Computed values

| Formula | Symmetry | System | Theory | Result |
|---|---|---|---|---|
| intermetallic Ca3Pd8Au | Cm, #8 | - | HSE06 | electronic density of states near the Fermi level (within about 0.4 eV) 0.440 states/eV per atom |
| Y4BiAs2Se | P2/m, #10 | neutral vacancy on the Y sublattice (next to 3 As, 2 Bi and 1 Se), 32 atoms/cell | r2SCAN+D3(BJ)-ATM | electronic density of states near the Fermi level (within about 0.4 eV) 0.179 states/eV per atom |
| C15 NbCo2 | Fd-3m | Li substituting for Nb, 1 in 8 | LDA | electronic density of states near the Fermi level (within about 0.4 eV) 1.414 states/eV per atom |
| RhPt4Cu7 | P-3m1 | Au substituting for Cu (site 4 of 4), 3.57% Au | PBEsol | electronic density of states near the Fermi level (within about 0.4 eV) 0.552 states/eV per atom |
| Sc2AsTe | R-3m, #166 | Br atom occupying a Te lattice site, 1 of 7 replaced | MS-PBEl | electronic density of states near the Fermi level (within about 0.4 eV) 0.450 states/eV per atom |
| Mg7CuSi4 | Pm | far pair | r2SCAN+D4 | electronic density of states near the Fermi level (within about 0.4 eV) 0.249 states/eV per atom |
| Ta3Mo3CN3 | P4mm, #99 | - | HSE06 | electronic density of states near the Fermi level (within about 0.4 eV) 0.302 states/eV per atom |
| intermetallic Pt2In3 | P-3m1, #164 | Hf atom occupying an In lattice site (11-fold site), 11.1% Hf doping | MS0 | electronic density of states near the Fermi level (within about 0.4 eV) 0.257 states/eV per atom |
| intermetallic Pt2CuAl | P4/mmm, #123 | Li atom occupying an Al lattice site, 12.5% Li doping | rVV10 | electronic density of states near the Fermi level (within about 0.4 eV) 0.267 states/eV per atom |
| intermetallic SrCa2Ni9 | R-3m, #166 | - | SOGGA11 | electronic density of states near the Fermi level (within about 0.4 eV) 1.227 states/eV per atom; near-EF spin polarization -22.17 %; maximum atom-resolved spin moment 0.310 μ_B |
| intermetallic BaCaIrGa | R3m, #160 | - | HSE12s | electronic density of states near the Fermi level (within about 0.4 eV) 0.706 states/eV per atom |
| intermetallic Pt2CuAl3 | P-4m2, #115 | Ga atom occupying an Al lattice site (next to 4 Pt), 1 of 12 replaced | LDA | electronic density of states near the Fermi level (within about 0.4 eV) 0.382 states/eV per atom |
| MgScPt | P31m | Ag substituting for Mg, 1 in 9 | r2SCAN+SOC | electronic density of states near the Fermi level (within about 0.4 eV) 0.671 states/eV per atom |
| intermetallic Ba12AlZn2 | I4/m, #87 | - | optB88-vdW | electronic density of states near the Fermi level (within about 0.4 eV) 1.018 states/eV per atom |
| strontium copper manganese selenide SrCuMnSe3 | P21/m, #11 | neutral vacancy on the Se sublattice (next to 3 Mn), 24 atoms/cell | PBEsol | electronic density of states near the Fermi level (within about 0.4 eV) 0.304 states/eV per atom; near-EF spin polarization 58.92 %; total spin moment ms of the cell 18 μ_B; maximum atom-resolved spin moment 3.990 μ_B |
| Ti3Pt | Pm-3n | Re substituting for Ti, 1 in 24 | r2SCAN | electronic density of states near the Fermi level (within about 0.4 eV) 1.054 states/eV per atom |
| A15 Ta3Au | Pm-3n, #223 | Sc atom occupying a Ta lattice site, 4.17% Sc doping | OFR2 | electronic density of states near the Fermi level (within about 0.4 eV) 1.052 states/eV per atom |
| intermetallic WAl4 | Cm, #8 | Sn atom occupying an Al lattice site (site 2 of 7), 1 of 24 replaced | MGGAC | electronic density of states near the Fermi level (within about 0.4 eV) 0.225 states/eV per atom |
| calcium platinum palladium silicide Ca2Pt3PdSi4 | C222, #21 | neutral vacancy on the Pt sublattice (5-fold site), 30 atoms/cell | SG4 | electronic density of states near the Fermi level (within about 0.4 eV) 0.445 states/eV per atom |
| theta-TaN | - | Pd atom occupying a Ta lattice site, 5.56% Pd doping | HSEsol | electronic density of states near the Fermi level (within about 0.4 eV) 0.092 states/eV per atom |
| Y3NiSn5 | P31m | neutral Sn vacancy (10-fold site), 27-atom cell | PBEsol | electronic density of states near the Fermi level (within about 0.4 eV) 0.619 states/eV per atom |
| yttrium scandium bismuth telluride Y2Sc2BiTe3 | Cmmm, #65 | - | PBEsol | electronic density of states near the Fermi level (within about 0.4 eV) 0.614 states/eV per atom; shear modulus (VRH average) 30.02 GPa; VRH Young's modulus 78.29 GPa; largest normal-mode wavenumber at the simulation cell's Brillouin-zone center 194.5 1/cm; ΔE_mix vs. Cmmm Sc4BiTe3 and Cmmm Y4BiTe3 23.18 meV per atom; VRH Poisson's ratio 0.304 |
| Au8CuGe2 | C2/m | neutral N interstitial, 33-atom cell | PBEsol | electronic density of states near the Fermi level (within about 0.4 eV) 0.308 states/eV per atom |
| TaSi2 | P3212 | neutral Ta vacancy, 27-atom cell | PBEsol | electronic density of states near the Fermi level (within about 0.4 eV) 0.293 states/eV per atom |